Computed values

1. monoclinic Ca<sub>3</sub>Hf<sub>2</sub>ZrBi<sub>6</sub> in C2/m: PET-OMAD-S (machine-learned potential) compression modulus 53 GPa
2. hexagonal SrAuSi in P6<sub>3</sub>/mmc: DFT-PBEsol compression modulus 69 GPa
3. monoclinic Mg<sub>2</sub>Ge<sub>2</sub>As<sub>3</sub>P in C2: DFT-PBEsol compression modulus 59 GPa
4. monoclinic Rb<sub>2</sub>LaScS<sub>4</sub> in P2/m: DFT-PBEsol compression modulus 46 GPa
5. tetragonal AgGaGeO<sub>4</sub> in I-4: DFT-PBEsol compression modulus 73 GPa
6. tetragonal LaRh<sub>2</sub>B<sub>2</sub>N in I4/mmm: PET-OMAD-S (machine-learned potential) compression modulus 189 GPa
7. tetragonal ZrPd<sub>2</sub>Cu in I4/mmm: DFT-PBEsol compression modulus 180 GPa
8. tetragonal NaGaGeO<sub>4</sub> in I-4: DFT-PBEsol compression modulus 48 GPa
9. tetragonal V<sub>3</sub>Ta<sub>2</sub>WC<sub>6</sub> in P4mm: SevenNet-0 (machine-learned potential) compression modulus 333 GPa
10. MoCd4 in Im-3m: DFT-HSE06 compression modulus 41 GPa
11. tetragonal ScAu<sub>4</sub>Zn<sub>3</sub> in P4/mmm: PET-OMAD-S (machine-learned potential) compression modulus 121 GPa
12. orthorhombic MgZn<sub>5</sub>GeO<sub>8</sub> in Immm: MACE-MPA-0 (machine-learned potential) compression modulus 144 GPa
13. tetragonal Li<sub>2</sub>BaGeO<sub>4</sub> in I-42m: SevenNet-l3i5 (machine-learned potential) compression modulus 74 GPa
14. tetragonal Sc<sub>3</sub>CdGa<sub>2</sub> in P4/mmm: PET-OMAD-S (machine-learned potential) compression modulus 77 GPa
15. Ti4GeC2S in P-6m2: DFT-PBEsol compression modulus 178 GPa
16. trigonal NaInZrF<sub>6</sub> in P312: DFT-HSE06 compression modulus 20 GPa